DFT results

Q: What does DFT (PBE) give for an ultrathin sheet of ordered Bi2Se0.5S2.5?
A: The calculated E_g (direct) is 1.321 eV.

Task: estimate the AM05 result for ordered CdS0.25Se0.75 (Cm) (uniaxial [010] strain of +3%, laterally clamped).
Answer: calculated E_g (direct) 0.609 eV